Simulation summary

1. Sr₂FeO₃F (space group P4/nmm): r2SCAN+U energy separation to the next valence band of the same spin 0.00 eV
2. LaCo2Ga2 (space group P4/nmm): r2SCAN volume 17.9 Å³/atom
3. NaYPuBr₆ (space group P3̄1c): r2SCAN+rVV10 shifted to the HSE06 gap ordinary refractive index at 589 nm 1.73, refractive index along the c axis at 589 nm 1.79
4. Hf₂PtAu₆ (space group C2/m): r2SCAN unscreened Drude plasma energy 3.65 eV, lowest principal unscreened plasma frequency 3.06 eV, lowest plasmon frequency 11.90 eV, solar absorptance of an opaque sample 46 %, T_vis of a 10 nm film 23 %, hyperbolic window width 0.00 eV